C6H6CoN8O4 in C2/c by r²SCAN+rVV10 -> second-order elastic constant C44 17.1 GPa, second-order elastic constant C55 20.4 GPa, second-order elastic constant C66 17.0 GPa, second-order elastic constant C15 7.5 GPa, second-order elastic constant C25 1.6 GPa, second-order elastic constant C35 -4.2 GPa